Computed values

| formula | space group | functional | result |
|---|---|---|---|
| Hf(SO3)2 | P21/c | HSE06 | computed electronic band gap 5.48 eV |
| NaHTe | P21/m | HSE06 | computed electronic band gap 2.95 eV |
| Ra2BaPoO6 | C2/m | HSE06 | computed electronic band gap 3.42 eV |
| Ba2Au | Pnma | r2SCAN | enthalpy of formation -0.52 eV per atom |